Compound	Symmetry	Theory	Result	lab value
orthorhombic Ag₂AsS₃	#44	DFT (r2SCAN)	C11 117 GPa; C12 35.7 GPa; C13 54.7 GPa; C22 65.4 GPa; C23 40.5 GPa; C33 50.6 GPa	-
HfRhPdSn	F-43m	DFT (r2SCAN)	plasma frequency 3.98 eV; square root of the mean-square Fermi velocity 4.47 ×10⁵ m/s; ρ0 × λ 14.3 ×10⁻¹⁶ Ω m²	-
tetragonal Zr₅RuSb₂	#140	DFT (r2SCAN)	density of states at the Fermi level with spin-orbit coupling 0.96 per eV per atom	-
orthorhombic Na₂S₂O₆·2H₂O	#62	DFT (r2SCAN)	B0 26 GPa	-
Ni3V2S8	Pbam	r2SCAN+SOC	energy separation of the spin-split valence bands 0.00 meV; k-linear spin-splitting coefficient of the valence band 0.00 eV Å; conduction band spin-splitting energy 0.00 meV; linear spin-splitting coefficient of the conduction band 0.00 eV Å	-
orthorhombic Ta₃CoB₇	#63	DFT (r2SCAN)	density of states at the Fermi level with spin-orbit coupling 0.34 per eV per atom; atomisation energy per atom including spin-orbit effects 7.00 eV/atom	-
trigonal Y₂Sc₂C	#164	DFT (r2SCAN)	electric field gradient Vzz at Y -6.26 ×10²¹ V/m²; asymmetry parameter η of the Y EFG tensor 0.00; electric field gradient Vzz at Sc 0.60 ×10²¹ V/m²; asymmetry parameter η of the Sc EFG tensor 0.00; Sc quadrupolar coupling magnitude 3.20 MHz; highest pure quadrupole resonance frequency of scandium 0.687 MHz	-
monoclinic Ba₄AgAu₃	#6	DFT (r2SCAN)	cell volume per atom 34 Å^3/atom	-
orthorhombic MgGaF₅	#71	DFT (r2SCAN)	average Bader volume of Mg 5.2 Å^3; average Bader volume of Ga 6.2 Å^3; average Bader volume of F 14.9 Å^3	-
zincblende gallium monophosphide	#216	DFT (r2SCAN)	C11 142 GPa; C12 60.5 GPa; C44 73.2 GPa	C11 141.2 GPa (zincblende, single crystal, 300 K, n-type, 1-8e16 cm-3), C12 62.53 GPa (single crystal, 300 K), C44 70.47 GPa (single crystal, 300 K)
tetragonal ZrMn₄P₂	#136	DFT (r2SCAN)	average partial charge on zirconium by Bader partitioning 1.63 e; average partial charge on manganese by Bader partitioning 0.31 e; average partial charge on phosphorus by Bader partitioning -1.44 e	-
monoclinic Ag₆Ga₅	#12	DFT (r2SCAN)	bare conduction-electron plasma energy Ep 6.42 eV; minimum unscreened ħω_p over polarizations 4.95 eV; energy of the lowest plasmon mode 11.06 eV; −Re(ε)/Im(ε) at a wavelength of 633 nm 1.4; opaque-surface solar absorptance α_sol 19 %; daylight transmittance of a 10 nm film 19 %	-